Relaxed structures from a DFT study of interstitial O near the interface of Si4O5N2 on Si(001)

They can include metastable forms and reference structures, such as a clean host or a free molecule. Learned potentials proposed many of the starting structures, and made any amorphous part.

A periodic cell (H6N22O55Si154, charge -1, net moment 1 μB), relaxed in HSE06:
237
Lattice="11.5491 0 0 0 11.5491 0 -0.5436 -0.5228 28.8671" pbc="T T T"
O 10.91 7.276 0.162
O 0.382 11.349 0.32
O 3.293 11.317 0.341
Si 10.29 11.42 0.512
Si 2.192 3.561 0.649
Si 9.296 3.832 0.571
O 5.144 6.029 0.609
Si 4.935 11.247 0.623
Si 4.568 7.538 0.671
Si 5.178 3.288 0.821
Si 9.467 7.442 0.994
Si 2.268 7.58 1.034
Si 1.835 11.348 1.13
Si 9.559 1.786 1.827
O 5.545 8.071 1.859
Si 5.459 5.232 2.046
Si 1.79 5.516 2.035
Si 9.549 9.572 1.964
Si 5.474 1.458 2.129
Si 1.834 1.828 2.232
Si 9.37 5.512 2.225
Si 5.525 9.664 2.293
Si 1.808 9.419 2.388
Si 7.574 1.714 3.264
Si 11.351 1.855 3.419
Si 7.384 5.594 3.421
Si 11.394 5.55 3.431
Si 7.611 9.645 3.391
Si 3.64 5.553 3.515
Si 11.329 9.448 3.521
Si 3.692 1.719 3.631
Si 3.68 9.563 3.745
Si 7.489 3.639 4.738
Si 7.491 7.601 4.705
Si 7.576 -0.073 4.819
Si 11.346 7.489 4.816
Si 11.355 11.442 4.788
Si 3.693 3.677 4.92
Si 11.371 3.697 4.866
Si 3.688 7.507 4.875
Si 3.633 11.445 5.054
Si 9.398 7.523 6.14
Si 1.74 3.675 6.24
Si 5.638 3.66 6.22
Si 9.406 3.69 6.168
Si 1.727 7.525 6.188
Si 5.631 7.543 6.182
Si 5.65 11.418 6.221
Si 9.468 11.435 6.197
Si 1.659 11.428 6.256
Si 9.411 5.62 7.544
Si 1.702 9.466 7.534
Si 5.603 9.469 7.543
Si 9.433 9.469 7.514
Si 1.716 1.772 7.615
Si 5.62 1.755 7.597
Si 9.446 1.783 7.576
Si 1.739 5.62 7.58
Si 5.64 5.617 7.552
Si 3.673 1.74 8.923
Si 3.691 5.623 8.917
Si 11.348 5.623 8.927
Si 3.641 9.485 8.87
Si 7.517 9.474 8.903
Si 11.352 9.476 8.902
Si 7.529 1.748 8.95
Si 11.358 1.768 8.961
Si 7.524 5.62 8.95
Si -0.179 -0.174 10.312
Si 3.653 -0.181 10.286
Si 7.503 -0.181 10.314
Si -0.178 3.687 10.293
Si 3.679 3.666 10.259
Si 7.513 3.674 10.279
Si -0.176 7.579 10.272
Si 3.654 7.586 10.255
Si 7.516 7.572 10.28
Si 1.768 3.646 11.636
Si 9.434 3.634 11.612
Si 5.587 3.679 11.633
Si 5.571 7.648 11.617
Si 9.454 7.603 11.616
Si 1.761 -0.187 11.691
Si 5.553 -0.161 11.674
Si 9.437 -0.193 11.662
Si 1.745 7.547 11.659
Si 9.48 5.614 12.824
Si 5.509 5.682 12.861
Si 9.408 1.725 13.012
Si 5.539 1.765 13.032
Si 1.76 5.572 12.966
Si 1.744 1.742 13.058
Si 1.806 9.446 13.088
Si 5.62 9.517 13.112
Si 9.457 9.473 13.083
Si 7.511 5.774 14.015
Si -0.213 5.415 14.234
Si 3.675 5.653 14.349
Si -0.222 1.618 14.372
Si 7.472 1.727 14.375
Si -0.142 9.373 14.42
Si 3.653 1.818 14.472
Si 3.723 9.456 14.529
Si 7.562 9.629 14.516
Si 7.318 3.872 15.267
Si -0.096 7.305 15.559
Si 7.529 7.536 15.563
Si 11.13 3.527 15.671
Si -0.16 -0.268 15.81
Si 3.738 -0.109 15.824
Si 3.584 3.808 15.818
Si 3.74 7.477 15.882
Si 7.638 0.001 16.054
Si 9.047 3.858 16.738
Si 5.632 4.445 16.792
Si 9.478 7.063 16.754
H 1.74 1.678 16.939
Si 5.792 6.795 16.942
Si 1.762 0.183 17.037
Si 1.716 6.907 17.012
Si 5.592 -0.026 17.313
N 9.303 5.415 17.415
Si 9.713 -0.007 17.479
Si 2.181 4.561 17.636
O 8.315 2.724 17.737
O 1.37 7.97 18.221
O 5.398 10.125 18.205
O 6.109 3.964 18.314
N 5.667 1.361 18.413
O 1.125 3.512 18.356
N 9.713 7.658 18.374
O 9.447 10.258 18.431
O 10.291 1.13 18.52
O 6.319 6.999 18.483
Si 6.923 2.594 18.588
Si 9.694 6.041 18.942
O 3.125 4.48 18.974
Si 1.872 0.021 19.395
Si 9.381 8.967 19.397
O 11.136 5.587 19.473
Si 4.448 9.971 19.542
N 3.599 -0.079 19.583
O 3.439 8.7 19.554
Si 1.827 8.448 19.695
Si 4.557 1.355 19.788
Si 2.069 3.331 19.823
Si 7.146 7.088 19.876
Si 10.974 1.363 20.015
N 1.128 1.497 19.965
N 7.808 8.687 20.021
O 7.428 2.314 20.088
N 8.488 5.953 20.125
N 1.227 10.047 20.076
N 3.494 2.519 20.556
O 1.361 7.198 20.69
O 10.392 9.068 20.709
O 7.572 -0.293 20.838
Si 0.47 5.786 20.815
O 5.423 9.722 20.809
O 10.627 0.037 20.891
O 10.194 2.517 20.878
O 1.357 4.411 20.941
H 6.141 6.864 20.918
Si 7.02 9.759 21.076
Si 7.056 1.202 21.23
Si -0.09 10.24 21.156
N 5.382 1.173 21.342
Si 9.033 5.666 21.722
Si 3.861 1.614 22.036
N 10.758 5.926 22.034
H 2.937 0.478 22.085
Si 9.293 2.677 22.228
O 8.679 4.169 22.207
O 8.017 1.685 22.437
O 8.087 6.68 22.572
O 7.307 9.264 22.609
O 0.507 10.375 22.678
Si 7.218 7.812 23.311
O 5.63 7.429 23.373
O 3.931 2.046 23.622
O 10.181 2.437 23.556
H 1.321 4.834 23.685
Si 10.953 6.178 23.719
O 10.779 7.753 24.106
Si 0.995 10.893 24.153
H 7.081 4.378 24.345
N 0.847 5.468 24.313
O 3.223 8.083 24.349
O 2.498 -0.059 24.369
O 9.647 5.542 24.464
O 0.042 0.543 24.652
Si 4.705 7.512 24.692
Si 3.574 1.049 24.886
Si 10.476 1.665 24.933
N 7.815 7.751 24.921
N 0.877 9.486 25.129
N 7.114 4.954 25.174
Si 8.382 6.098 25.307
O 4.897 0.268 25.415
O 4.609 6.031 25.382
Si 10.906 8.762 25.366
Si 2.188 8.497 25.548
O 9.78 9.909 25.478
O 9.198 0.92 25.602
N 5.368 8.62 25.832
O 10.98 2.775 25.987
Si 1.34 5.548 25.958
Si 7.049 8.835 26.035
N 7.26 10.557 26.036
O 3.044 1.963 26.117
Si 5.741 5.149 26.169
O 1.807 7.072 26.225
Si 8.888 11.024 26.257
O 2.472 4.475 26.394
Si 5.908 -0.081 26.646
O 10.898 7.922 26.745
O 2.949 9.364 26.668
N 5.097 3.682 26.8
N 8.871 6.174 26.934
Si 3.401 3.292 27.001
N -0.005 5.252 27.001
Si 4.444 9.097 27.181
O 6.456 1.296 27.302
Si -0.411 3.615 27.344
O 6.301 6.029 27.426
Si 10.46 6.514 27.422
O 7.444 8.385 27.552
Si 6.065 2.751 27.928
Si 7.63 6.802 27.937
N 5.082 10.539 27.883
O 9.207 11.033 27.854
O 0.704 2.843 28.211
O 4.371 7.899 28.247
O 9.877 3.599 28.323
O 7.422 3.416 28.496
H 1.208 7.286 28.544
N 3.18 2.992 28.72

A periodic cell (H6N22O55Si154, charge -2), relaxed in HSE06:
237
Lattice="11.5491 0 0 0 11.5491 0 -0.5436 -0.5228 28.8671" pbc="T T T"
O 10.91 7.286 0.158
O 3.291 11.319 0.335
O 0.38 11.353 0.322
Si 10.288 11.414 0.525
Si 2.196 3.567 0.649
Si 9.3 3.834 0.564
O 5.139 6.034 0.603
Si 4.936 11.254 0.612
Si 4.569 7.546 0.662
Si 5.177 3.291 0.816
Si 9.468 7.45 0.991
Si 2.271 7.586 1.036
Si 1.835 11.353 1.13
Si 9.562 1.79 1.827
O 5.556 8.08 1.84
Si 5.457 5.238 2.04
Si 1.796 5.522 2.036
Si 9.551 9.572 1.976
Si 5.475 1.462 2.125
Si 1.837 1.833 2.231
Si 9.373 5.516 2.219
Si 5.529 9.671 2.284
Si 1.81 9.425 2.389
Si 7.575 1.718 3.264
Si 11.354 1.858 3.42
Si 7.385 5.598 3.416
Si 11.396 5.555 3.429
Si 7.61 9.649 3.395
Si 3.645 5.56 3.517
Si 11.334 9.451 3.528
Si 3.695 1.722 3.631
Si 3.686 9.567 3.74
Si 7.489 3.644 4.738
Si 7.491 7.604 4.707
Si 7.577 -0.068 4.822
Si 11.35 7.491 4.82
Si 11.358 11.446 4.791
Si 3.696 3.682 4.92
Si 11.372 3.701 4.865
Si 3.693 7.514 4.878
Si 3.637 11.447 5.054
Si 9.399 7.526 6.142
Si 9.47 -0.11 6.199
Si 1.741 3.679 6.241
Si 5.638 3.666 6.222
Si 9.407 3.694 6.167
Si 1.73 7.529 6.192
Si 5.634 7.551 6.188
Si 5.652 11.423 6.225
Si 1.663 11.431 6.258
Si 9.413 5.623 7.546
Si 1.704 9.47 7.54
Si 9.436 9.473 7.518
Si 1.718 1.776 7.618
Si 5.62 1.761 7.6
Si 9.448 1.789 7.578
Si 1.741 5.623 7.583
Si 5.641 5.622 7.557
Si 5.609 9.477 7.555
Si 3.673 1.746 8.928
Si 3.692 5.627 8.922
Si 11.35 5.625 8.931
Si 3.643 9.49 8.879
Si 7.526 9.483 8.916
Si 11.354 9.481 8.909
Si 7.53 1.754 8.951
Si 11.36 1.774 8.965
Si 7.527 5.623 8.953
Si -0.177 -0.167 10.319
Si 3.654 -0.174 10.295
Si 7.517 -0.166 10.326
Si -0.178 3.691 10.301
Si 3.676 3.671 10.266
Si 7.516 3.678 10.281
Si -0.175 7.581 10.277
Si 3.652 7.589 10.262
Si 7.523 7.574 10.285
Si 9.432 3.641 11.62
Si 1.767 3.653 11.647
Si 5.589 3.675 11.633
Si 5.574 7.64 11.618
Si 9.458 7.604 11.626
Si 1.76 -0.173 11.702
Si 5.561 -0.162 11.674
Si 9.45 -0.159 11.684
Si 1.743 7.547 11.668
Si 9.49 5.616 12.837
Si 5.508 5.674 12.865
Si 5.551 1.76 13.034
Si 1.738 5.576 12.984
Si 1.731 1.754 13.078
Si 9.45 1.754 13.054
Si 1.796 9.453 13.09
Si 5.62 9.508 13.108
Si 9.452 9.488 13.075
Si 7.511 5.758 14.015
Si -0.228 5.39 14.269
Si 3.67 5.633 14.347
Si 7.485 1.727 14.374
Si -0.159 9.418 14.417
Si -0.199 1.751 14.46
Si 3.661 1.813 14.461
Si 3.722 9.44 14.52
Si 7.559 9.614 14.515
Si 7.381 3.862 15.288
Si -0.124 7.339 15.518
Si 7.526 7.519 15.566
Si -0.167 -0.214 15.801
Si 3.726 -0.122 15.804
Si 3.614 3.784 15.823
Si -0.131 3.624 15.906
Si 3.722 7.458 15.873
Si 7.633 -0.016 16.045
Si 9.153 3.815 16.719
Si 5.659 4.43 16.775
Si 9.482 7.035 16.753
Si 5.779 6.779 16.933
Si 1.676 6.858 16.942
Si 1.763 0.128 17.047
H 1.781 1.626 17.015
Si 5.58 -0.035 17.289
N 9.327 5.388 17.415
Si 9.696 -0.042 17.481
Si 1.991 4.484 17.454
O 8.315 2.717 17.716
O 1.369 7.828 18.231
O 5.393 10.128 18.199
O 6.101 3.955 18.313
N 5.647 1.359 18.386
N 9.726 7.616 18.375
O 9.463 10.186 18.394
O 6.322 6.977 18.474
O 10.185 1.077 18.565
Si 6.926 2.586 18.564
O 1.331 3.41 18.577
O 3.115 4.864 18.78
Si 9.721 6.005 18.94
Si 1.811 -0.097 19.4
Si 9.395 8.922 19.393
O 11.159 5.546 19.512
O 3.434 8.685 19.499
Si 4.431 9.965 19.526
N 3.566 -0.093 19.59
Si 4.507 1.355 19.732
Si 1.83 8.391 19.665
Si 2.381 3.791 19.807
Si 7.157 7.07 19.858
N 7.805 8.674 20.008
N 0.986 1.15 20.078
Si 10.894 1.187 20.073
O 7.401 2.307 20.076
N 8.503 5.937 20.124
N 1.196 9.932 20.052
N 3.511 2.644 20.474
O 1.356 7.235 20.744
O 10.403 8.946 20.707
O 7.494 -0.29 20.83
Si 0.482 5.847 20.845
O 5.4 9.684 20.796
O 10.405 -0.138 20.921
O 10.15 2.394 20.924
H 6.161 6.837 20.91
O 1.552 4.61 21.006
Si 6.998 9.743 21.051
Si -0.12 10.181 21.13
Si 6.993 1.209 21.215
N 5.313 1.207 21.308
Si 9.035 5.644 21.718
H 2.796 0.684 22.018
Si 3.819 1.722 21.99
N 10.759 5.913 22.05
Si 9.242 2.631 22.236
O 8.682 4.148 22.203
O 7.924 1.689 22.45
O 8.091 6.653 22.584
O 7.297 9.247 22.589
O 0.512 10.367 22.648
Si 7.217 7.799 23.293
O 5.628 7.411 23.367
O 3.937 2.093 23.599
O 10.103 2.417 23.589
H 1.374 4.913 23.664
Si 10.949 6.175 23.728
O 10.768 7.752 24.112
Si 0.995 10.899 24.109
O 2.498 -0.034 24.323
N 0.848 5.471 24.321
O 3.221 8.078 24.34
H 7.091 4.371 24.356
O 9.652 5.534 24.482
O 0.035 0.538 24.635
Si 4.704 7.51 24.683
Si 3.573 1.075 24.845
Si 10.472 1.655 24.943
N 7.808 7.752 24.911
N 0.88 9.495 25.107
N 7.116 4.955 25.179
Si 8.381 6.104 25.304
O 4.893 0.288 25.39
O 4.609 6.033 25.385
Si 10.912 8.77 25.36
Si 2.187 8.504 25.533
O 9.776 9.906 25.488
O 9.212 0.918 25.656
N 5.363 8.625 25.819
O 11.002 2.77 25.983
Si 1.343 5.558 25.961
Si 7.044 8.839 26.02
N 7.254 10.562 26.026
O 3.044 1.977 26.092
Si 5.743 5.153 26.17
O 1.815 7.082 26.227
Si 8.884 11.015 26.274
O 2.475 4.487 26.403
Si 5.899 -0.072 26.624
O 10.911 7.931 26.744
O 2.946 9.376 26.65
N 5.097 3.687 26.799
N 8.872 6.191 26.931
Si 3.402 3.294 26.992
N -0.006 5.259 26.998
Si 4.438 9.105 27.167
O 6.451 1.3 27.29
Si -0.409 3.619 27.336
O 6.302 6.033 27.428
Si 10.462 6.525 27.418
O 7.435 8.393 27.542
Si 6.064 2.752 27.924
Si 7.63 6.815 27.933
N 5.074 10.55 27.866
O 9.186 11 27.874
O 0.699 2.853 28.218
O 4.362 7.907 28.235
O 9.87 3.599 28.304
O 7.42 3.414 28.497
H 1.211 7.291 28.545
N 3.18 2.987 28.711

A periodic cell (H6N22O55Si154, charge -2), relaxed in HSE06:
237
Lattice="11.5491 0 0 0 11.5491 0 -0.5436 -0.5228 28.8671" pbc="T T T"
O 10.916 7.276 0.159
O 3.297 11.32 0.34
O 0.388 11.354 0.32
Si 10.295 11.423 0.512
Si 9.304 3.833 0.57
O 5.147 6.032 0.611
Si 4.94 11.249 0.624
Si 2.198 3.566 0.652
Si 4.572 7.541 0.671
Si 5.184 3.291 0.825
Si 9.474 7.444 0.992
Si 2.273 7.584 1.038
Si 1.84 11.353 1.132
Si 9.565 1.79 1.828
O 5.553 8.077 1.854
Si 5.464 5.237 2.049
Si 1.796 5.52 2.039
Si 9.554 9.575 1.964
Si 5.479 1.46 2.131
Si 1.84 1.833 2.234
Si 9.376 5.515 2.224
Si 5.529 9.668 2.295
Si 1.814 9.425 2.39
Si 7.579 1.72 3.267
Si 11.357 1.86 3.421
Si 7.39 5.599 3.423
Si 11.399 5.555 3.433
Si 7.616 9.65 3.393
Si 3.647 5.559 3.52
Si 11.334 9.454 3.523
Si 3.697 1.724 3.635
Si 3.686 9.568 3.747
Si 7.494 3.645 4.742
Si 7.496 7.607 4.708
Si 7.581 -0.067 4.821
Si 11.351 7.495 4.818
Si 11.36 11.448 4.79
Si 3.698 3.683 4.925
Si 11.375 3.702 4.869
Si 3.694 7.514 4.881
Si 3.638 11.45 5.058
Si 9.403 7.529 6.142
Si 9.474 -0.107 6.199
Si 1.743 3.681 6.245
Si 5.643 3.668 6.226
Si 9.41 3.696 6.173
Si 1.731 7.533 6.193
Si 5.638 7.554 6.189
Si 5.656 11.426 6.224
Si 1.663 11.434 6.259
Si 9.416 5.627 7.548
Si 1.705 9.474 7.54
Si 9.441 9.476 7.515
Si 1.718 1.778 7.62
Si 5.624 1.762 7.603
Si 9.45 1.789 7.581
Si 1.742 5.628 7.585
Si 5.646 5.626 7.558
Si 5.612 9.481 7.553
Si 3.675 1.749 8.927
Si 3.695 5.633 8.922
Si 11.352 5.631 8.934
Si 3.646 9.496 8.874
Si 7.531 9.487 8.91
Si 11.354 9.484 8.91
Si 7.533 1.753 8.956
Si 11.36 1.776 8.969
Si 7.53 5.63 8.956
Si -0.176 -0.166 10.323
Si 3.657 -0.171 10.294
Si 7.519 -0.171 10.329
Si -0.175 3.695 10.3
Si 3.679 3.675 10.262
Si 7.518 3.681 10.282
Si -0.175 7.588 10.28
Si 3.656 7.598 10.258
Si 7.524 7.584 10.285
Si 9.435 3.649 11.62
Si 1.77 3.658 11.643
Si 5.591 3.682 11.629
Si 9.456 7.612 11.63
Si 5.576 7.654 11.617
Si 1.762 -0.172 11.701
Si 5.562 -0.165 11.676
Si 9.451 -0.162 11.691
Si 1.748 7.558 11.664
Si 9.48 5.624 12.839
Si 5.503 5.686 12.853
Si 5.558 1.761 13.022
Si 9.447 1.76 13.05
Si 1.749 5.587 12.97
Si 1.75 1.756 13.07
Si 1.806 9.458 13.094
Si 5.607 9.514 13.124
Si 9.456 9.489 13.093
Si 7.496 5.766 14.014
Si -0.221 5.422 14.247
Si 3.672 5.625 14.337
Si -0.19 1.738 14.438
Si 7.484 1.753 14.373
Si -0.142 9.402 14.427
Si 3.679 1.833 14.451
Si 7.552 9.63 14.522
Si 3.71 9.43 14.555
Si 7.326 3.882 15.303
Si -0.099 7.33 15.554
Si 7.501 7.529 15.56
Si -0.155 -0.217 15.794
Si 3.748 -0.101 15.807
Si -0.21 3.631 15.845
Si 3.522 3.791 15.816
Si 3.687 7.423 15.897
Si 7.632 0.018 16.044
Si 9.11 3.86 16.723
Si 9.466 7.072 16.73
Si 5.581 4.42 16.791
Si 5.762 6.774 16.936
Si 1.774 0.185 17.029
H 1.775 1.687 16.987
Si 1.661 6.764 17.028
Si 5.592 -0.004 17.317
Si 1.676 4.237 17.445
N 9.311 5.433 17.411
Si 9.707 0.005 17.455
O 8.319 2.744 17.73
O 1.396 7.861 18.247
O 5.418 10.142 18.209
O 6.091 3.974 18.323
N 9.685 7.686 18.346
N 5.664 1.378 18.42
O 9.433 10.282 18.423
O 10.282 1.137 18.502
O 6.304 6.994 18.479
Si 6.928 2.612 18.578
O 0.689 3.511 18.597
O 2.918 3.943 18.594
Si 9.701 6.076 18.927
Si 1.89 -0.017 19.378
Si 9.369 8.984 19.376
O 11.145 5.705 19.494
O 3.455 8.708 19.536
Si 4.461 9.982 19.538
N 3.609 -0.073 19.585
Si 1.849 8.416 19.687
Si 4.535 1.393 19.791
Si 1.946 3.21 19.784
Si 7.146 7.095 19.859
N 1.141 1.449 19.958
Si 10.976 1.368 19.98
N 7.8 8.698 20.013
O 7.442 2.323 20.079
N 8.496 5.973 20.119
N 1.234 10.018 20.054
N 3.452 2.52 20.598
O 1.406 7.209 20.742
O 10.384 9.072 20.693
O 7.571 -0.286 20.846
Si 0.507 5.795 20.816
O 5.421 9.729 20.818
O 10.642 0.035 20.861
O 10.216 2.51 20.88
O 1.425 4.446 20.912
H 6.156 6.871 20.917
Si 7.019 9.766 21.073
Si -0.084 10.233 21.128
Si 7.055 1.216 21.218
N 5.385 1.201 21.34
Si 9.053 5.672 21.705
Si 3.86 1.618 22.043
N 10.778 5.916 22.038
H 2.979 0.446 22.114
Si 9.302 2.679 22.214
O 8.695 4.174 22.192
O 8.023 1.693 22.428
O 8.108 6.673 22.583
O 7.313 9.261 22.607
O 0.511 10.373 22.66
Si 7.23 7.807 23.302
O 5.641 7.421 23.373
O 3.929 2.047 23.638
O 10.178 2.442 23.556
H 1.378 4.895 23.665
Si 10.96 6.167 23.717
O 10.774 7.744 24.107
Si 0.995 10.887 24.134
H 7.086 4.38 24.343
N 0.856 5.463 24.318
O 3.23 8.077 24.348
O 2.494 -0.064 24.382
O 9.662 5.531 24.479
O 0.037 0.534 24.638
Si 4.714 7.509 24.689
Si 3.573 1.046 24.889
Si 10.479 1.663 24.923
N 7.821 7.749 24.919
N 0.881 9.479 25.116
N 7.122 4.951 25.175
Si 8.391 6.096 25.303
O 4.896 0.262 25.42
O 4.617 6.029 25.384
Si 10.91 8.756 25.36
Si 2.193 8.495 25.542
O 9.785 9.905 25.481
O 9.204 0.918 25.602
N 5.373 8.618 25.83
O 10.991 2.763 25.988
Si 1.349 5.547 25.959
Si 7.054 8.833 26.031
N 7.265 10.556 26.037
O 3.049 1.956 26.13
Si 5.749 5.146 26.169
O 1.819 7.071 26.23
Si 8.894 11.023 26.256
O 2.481 4.475 26.4
Si 5.911 -0.084 26.646
O 10.907 7.921 26.744
O 2.953 9.365 26.662
N 5.104 3.681 26.802
N 8.877 6.175 26.933
Si 3.407 3.29 27.004
N 0.001 5.25 26.998
Si 4.447 9.097 27.177
O 6.459 1.293 27.305
Si -0.404 3.612 27.339
O 6.308 6.026 27.428
Si 10.466 6.512 27.419
O 7.447 8.384 27.55
Si 6.07 2.749 27.931
Si 7.637 6.803 27.935
N 5.086 10.536 27.884
O 9.212 11.034 27.854
O 0.71 2.846 28.214
O 4.371 7.898 28.243
O 9.882 3.596 28.317
O 7.429 3.414 28.495
H 1.214 7.289 28.547
N 3.186 2.995 28.724

A periodic cell (H6N22O55Si154, charge +1, net moment 1 μB), relaxed in HSE06:
237
Lattice="11.5491 0 0 0 11.5491 0 -0.5436 -0.5228 28.8671" pbc="T T T"
O 10.91 7.277 0.151
O 0.386 11.348 0.333
O 3.297 11.318 0.352
Si 10.293 11.414 0.509
Si 2.196 3.558 0.648
Si 9.294 3.83 0.569
O 5.152 6.024 0.614
Si 4.939 11.245 0.624
Si 4.574 7.532 0.672
Si 5.184 3.286 0.817
Si 9.469 7.436 0.983
Si 2.272 7.58 1.028
Si 1.839 11.348 1.134
Si 9.558 1.784 1.826
O 5.546 8.07 1.864
Si 5.466 5.231 2.048
Si 1.792 5.519 2.037
Si 9.545 9.566 1.962
Si 5.481 1.459 2.134
Si 1.835 1.831 2.243
Si 9.373 5.513 2.225
Si 5.526 9.659 2.303
Si 1.81 9.412 2.393
Si 7.578 1.717 3.264
Si 11.35 1.859 3.416
Si 7.389 5.598 3.42
Si 11.396 5.552 3.424
Si 7.613 9.649 3.393
Si 3.642 5.553 3.511
Si 11.326 9.454 3.517
Si 3.697 1.721 3.631
Si 3.676 9.563 3.75
Si 7.492 3.646 4.735
Si 7.494 7.606 4.704
Si 7.579 -0.068 4.821
Si 11.351 7.492 4.811
Si 11.357 11.446 4.788
Si 3.693 3.682 4.92
Si 11.371 3.704 4.863
Si 3.693 7.505 4.879
Si 3.637 11.445 5.061
Si 9.401 7.53 6.13
Si 9.47 -0.104 6.194
Si 1.74 3.683 6.234
Si 5.64 3.672 6.211
Si 9.408 3.701 6.159
Si 1.728 7.532 6.184
Si 5.637 7.553 6.181
Si 5.656 11.426 6.223
Si 1.658 -0.112 6.256
Si 5.638 5.625 7.547
Si 9.414 5.629 7.534
Si 1.706 9.471 7.531
Si 5.612 9.478 7.546
Si 9.442 9.475 7.5
Si 1.717 1.785 7.611
Si 5.617 1.772 7.589
Si 9.45 1.799 7.566
Si 1.738 5.627 7.575
Si 3.673 1.759 8.914
Si 7.53 1.772 8.93
Si 3.692 5.636 8.91
Si 7.527 5.632 8.938
Si 11.346 5.635 8.919
Si 3.645 9.495 8.863
Si 7.536 9.484 8.896
Si 11.35 9.486 8.893
Si 11.356 1.785 8.952
Si 3.652 7.596 10.246
Si -0.18 -0.157 10.293
Si 3.654 -0.164 10.267
Si 7.519 -0.153 10.281
Si -0.179 3.703 10.287
Si 3.675 3.683 10.254
Si 7.515 3.692 10.269
Si -0.178 7.589 10.262
Si 7.525 7.578 10.269
Si 5.571 -0.154 11.625
Si 9.438 -0.144 11.644
Si 1.764 3.667 11.632
Si 5.59 3.693 11.621
Si 9.433 3.652 11.611
Si 1.74 7.566 11.647
Si 9.456 7.608 11.617
Si 5.576 7.662 11.599
Si 1.756 -0.164 11.666
Si 9.489 5.62 12.841
Si 5.518 5.699 12.844
Si 1.74 1.757 13.041
Si 5.569 1.753 12.986
Si 9.432 1.757 13.029
Si 1.749 5.597 12.959
Si 9.416 9.514 13.032
Si 1.794 9.475 13.058
Si 5.622 9.541 13.073
Si 7.51 5.782 14.024
Si -0.206 5.444 14.269
Si 3.677 5.684 14.322
Si -0.191 9.455 14.341
Si -0.198 1.694 14.413
Si 7.476 1.72 14.367
Si 3.682 1.796 14.401
Si 3.725 9.496 14.477
Si 7.544 9.637 14.501
Si 7.323 3.862 15.256
Si -0.191 7.425 15.474
Si 7.508 7.552 15.567
Si 3.651 3.77 15.706
Si -0.199 -0.24 15.794
Si 3.722 -0.095 15.808
Si -0.285 3.576 15.816
Si 3.761 7.541 15.826
Si 7.608 -0.009 16.054
Si 9.049 3.852 16.733
Si 5.632 4.448 16.781
Si 9.455 7.085 16.766
H 1.679 1.642 16.949
Si 5.771 6.805 16.941
Si 1.66 7.226 16.858
Si 1.727 0.146 17.027
Si 1.734 4.093 17.06
Si 5.559 -0.033 17.316
N 9.26 5.426 17.383
O 1.691 5.689 17.394
Si 9.675 -0.045 17.478
O 8.284 2.748 17.75
O 1.348 8.199 18.122
O 5.34 10.116 18.198
O 6.039 3.948 18.32
N 5.633 1.347 18.43
N 9.748 7.618 18.402
O 9.469 10.212 18.432
O 10.239 1.097 18.543
O 2.032 3.434 18.511
O 6.281 6.984 18.489
Si 6.891 2.591 18.596
Si 9.658 5.99 18.931
Si 1.833 -0.046 19.391
O 11.063 5.387 19.445
Si 9.382 8.928 19.413
N 3.553 -0.099 19.607
O 3.404 8.676 19.579
Si 4.418 9.945 19.552
Si 1.785 8.443 19.658
Si 4.534 1.317 19.807
Si 7.122 7.071 19.881
N 1.023 1.446 20.008
N 7.796 8.667 20.009
Si 10.847 1.297 20.058
O 7.404 2.307 20.092
Si 1.919 2.978 20.056
N 8.454 5.921 20.115
N 1.187 10.028 20.109
O 1.313 7.101 20.526
N 3.473 2.492 20.617
O 10.379 9.019 20.739
O 7.564 -0.306 20.815
Si 0.423 5.697 20.751
O 5.413 9.713 20.8
O 10.556 -0.024 20.928
O 10.14 2.485 20.905
O 1.325 4.302 20.891
H 6.115 6.856 20.922
Si 7.013 9.744 21.068
Si 7.053 1.182 21.229
Si -0.125 10.198 21.204
N 5.377 1.151 21.342
Si 9.012 5.652 21.717
N 10.757 5.887 22.001
H 2.949 0.455 22.111
Si 3.893 1.574 22.095
O 8.644 4.161 22.215
Si 9.25 2.671 22.269
O 7.985 1.666 22.452
O 8.088 6.694 22.545
O 7.304 9.263 22.598
O 0.497 10.371 22.699
Si 7.217 7.81 23.31
O 5.631 7.427 23.367
O 10.161 2.432 23.573
O 3.957 2.022 23.659
H 1.28 4.762 23.711
Si 10.959 6.171 23.696
O 10.799 7.751 24.066
Si 0.993 10.887 24.18
H 7.07 4.375 24.329
N 0.849 5.46 24.301
O 3.224 8.081 24.348
O 2.498 -0.067 24.379
O 9.642 5.547 24.432
O 0.044 0.549 24.652
Si 4.705 7.505 24.69
Si 3.577 1.024 24.924
N 7.821 7.743 24.913
Si 10.471 1.658 24.951
N 0.878 9.477 25.138
N 7.112 4.945 25.162
Si 8.382 6.085 25.298
Si 10.905 8.747 25.345
O 4.9 0.242 25.433
O 4.608 6.019 25.371
O 9.783 9.9 25.456
O 9.196 0.908 25.609
Si 2.192 8.488 25.551
N 5.371 8.608 25.832
O 10.977 2.771 25.994
Si 1.34 5.538 25.953
Si 7.053 8.821 26.035
N 7.265 10.542 26.04
O 3.04 1.943 26.142
Si 5.739 5.138 26.16
O 1.806 7.061 26.218
Si 8.894 11.006 26.254
O 2.469 4.458 26.381
Si 5.92 -0.096 26.66
O 10.888 7.898 26.715
O 2.953 9.354 26.672
N 5.097 3.671 26.794
N 8.871 6.149 26.925
Si 3.402 3.287 27.003
N 0 5.242 27.001
Si 4.449 9.087 27.182
O 6.464 1.286 27.308
Si -0.407 3.609 27.351
O 6.298 6.016 27.418
Si 10.457 6.499 27.412
O 7.453 8.367 27.548
O 9.221 11.011 27.849
Si 6.07 2.744 27.922
Si 7.631 6.783 27.928
N 5.089 10.526 27.893
O 0.709 2.833 28.214
O 9.886 3.597 28.336
O 4.378 7.892 28.251
O 7.425 3.415 28.491
H 1.208 7.294 28.54
N 3.184 2.995 28.726
